Crystal; System; Theory; Remark; O 1s core ionization energy (relative to the vacuum level of the surface with no adsorbate, calibrated using one experimental peak) [eV]; O 1s BE shift from the substrate signal [eV]
aminated monoclinic HfO2(001) with 3.8 × 10¹⁴ cm⁻² bridging NH2 and 3.8 × 10¹⁴ cm⁻² bridging OH; "surface O atom (bonded to 2 Hf, and to Hf of the adsorbate; 0.4 Å below the adsorbate-free surface's top heavy atom) beside the adsorbed product of the step N-H* + HfCl4 → N-HfCl3* + HCl, coverage 0.95 per nm²"; HSE06 ΔSCF on r2SCAN+rVV10 geometries; "its lab check passed, but had no case like this; the surface is metastable, as it has a lower form; the product may have lower forms"; 534.79; 0.10
hydroxylated α-cristobalite SiO2(101) (single silanols, 4.9 OH/nm²); "O atom (in C6H20HfN3O3Zr; bonded to Hf and Zr) of the adsorbed product of the step Hf-O-H* + Zr(NMe2)4 → Hf-O-Zr(NMe2)3* + HNMe2 (earlier: HfCl4 binds at O-H and loses Cl as HCl, then H2O replaces the grafted group's Cl with OH, releasing HCl (three times)), coverage 0.61 per nm²"; PBEsol ΔSCF on r2SCAN+rVV10 geometries; "its lab check passed, but had no case like this; the product may have lower forms"; 535.61; -2.33
am-Al2O3 with a surface OH concentration of 7.2 per nm²; "surface O atom (bonded to 3 Al; accepting an H bond from O; 2.9 Å below the adsorbate-free surface's top heavy atom) beside intact adsorbed AlCl3, coverage 0.90 per nm²"; PBEsol ΔSCF on r2SCAN+rVV10 geometries; "its lab check passed, but had no case like this; one small patch, and a learned potential made the glass; the surface is metastable, as it has a lower form; a bond of the surface opens"; 536.00; -0.05